DFT results

- intermetallic Sr₅Zn₂Sn (I4/mcm): r2SCAN (remark: metallic, and in good metals electrons carry most of the heat) ratio of bulk modulus to shear modulus 2.03, speed of sound (longitudinal) 3.27 km s⁻¹, shear sound velocity 1.78 km s⁻¹, v_m 1.99 km s⁻¹, Debye temp. 179 K, amorphous limit of the lattice thermal conductivity 0.35 W m⁻¹ K⁻¹